Computed values

Sr2RhZn (space group R3m) by DFT-r2SCAN -> total magnetic moment per atom 0.00 μ_B/atom
B2 TiFe by DFT-r2SCAN -> theoretical density 6.80 g/cm3, decomposition energy ΔEd (compound minus competing phases) -47 meV per atom, E_coh 4.90 eV/atom, N(EF) 0.18 per eV per atom; vs observed: density = 6.5 g/cm³ (298 K, as-cast)
HfZrCoAs (space group P2₁/m, monoclinic) by DFT-r2SCAN -> maximum local magnetic moment 0.89 μ_B, magnetisation μ0M 0.00 T, absolute value of the spin polarization at EF 0.00 %, FM stabilisation energy against the most favourable competing order -16 meV per magnetic atom
Sr2Mg(BO3)2 (space group C2/m) by r2SCAN+rVV10 -> bulk modulus K 114 GPa